Calculated properties

Cs2Sr2PAs (space group P4mm, #99), silicon incorporated on the arsenic sublattice, doped with 12.5% silicon; DFT-r2SCAN (remark: doubtful: differences from other cells or methods may come from unequal k-meshes, smearings or other settings); maximum spin magnetic moment on a single atom 0.476 μ_B
CaGeO3 wollastonite (space group P-1), Cd substituting for Ge (site 2 of 3), 1 in 6; r2SCAN+rVV10 (remark: doubtful: it includes the strain energy of another functional's geometry); energy of substitution 6.6 eV
Ir8Pt (space group I4/mmm, #139), (100) slab, slab thickness = 16.3 Å; r2SCAN+rVV10; computed band gap 0.0 eV
SiTe2 (space group C2/c); OFR2; computed energy gap between occupied and unoccupied states 0.034 eV